Calculated properties

Formula & Symmetry & Functional & Result \\
\hline
YRu2Al10 & Cmcm & DFT (r2SCAN) & mean Bader effective charge QB of Y 1.59 e; mean Bader effective charge QB of Ru -5.41 e; mean Bader effective charge QB of Al 0.92 e \\
VPdAsO & No. 129 & r2SCAN + spin-orbit coupling & local orbital moment on V for spin quantisation along the c axis -0.030 μB; local orbital moment on As for spin quantisation along the c axis 0.002 μB; local orbital moment on V for spin quantisation along the a axis -0.032 μB; local orbital moment on As for spin quantisation along the a axis -0.001 μB \\
Rb2Hg2PdI4 & No. 139 & r2SCAN+rVV10 & volume 35 Å³/atom \\
Gd2Te3 & No. 62 & r2SCAN+rVV10 & ∂Eg/∂p -56.0 meV/GPa; theoretical derivative of the band gap with respect to ln V 3.10 eV; theoretical hydrostatic deformation potential of the lowest direct gap (dE/d ln V) 3.10 eV; fractional change in magnetic moment per fractional change in volume 0.01; incompressibility K 55.5 GPa \\